Simulation summary

formula; case; method; remark; isotropic ²⁷Al HFCC [MHz]; b(²⁷Al) = (A∥ − A_iso)/2 [MHz]
α-Al2O3; La-La pair (La_Al–La_Al), charge -1, spin 1/2, about C1 symmetry, nucleus: Al with 6 O at 1.81 to 1.99 Å, 3.86 Å from the atom with the most spin; DD-PBE0 on HSE06 geometries; the isotropic part lacks core polarization; 50.1; 1.63